Computed values

With r²SCAN+rVV10//rev-vdW-DF2, we obtain for CO(ads) on Mo(321) (surface cell area 1.11 nm²) a ΔE_ads per adsorbate (mean, 0.9 nm^-2, negative = exothermic) of -2.42 eV, a ΔE_ads per adsorbate (mean, 5.4 nm^-2, negative = exothermic) of -2.40 eV, a ΔE_ads per adsorbate (mean, 7.2 nm^-2, negative = exothermic) of -2.24 eV, a ΔE_ads per adsorbate (mean, 9.0 nm^-2, negative = exothermic) of -2.14 eV, a ΔE_ads per adsorbate (mean, 10.8 nm^-2, negative = exothermic) of -2.02 eV and a ΔE_ads per adsorbate (mean, 14.4 nm^-2, negative = exothermic) of -1.80 eV.